Calculated properties

Au3Ni12Co (space group P4/mmm) | DFT (PBEsol) | elastic constant C13 178.0 GPa | elastic constant C33 291.7 GPa | elastic constant C44 118.5 GPa | largest spin moment on one atom 1.836 μB | Poisson's ratio (Hill average) 0.319 | longitudinal speed of sound in a polycrystal 5.278 km/s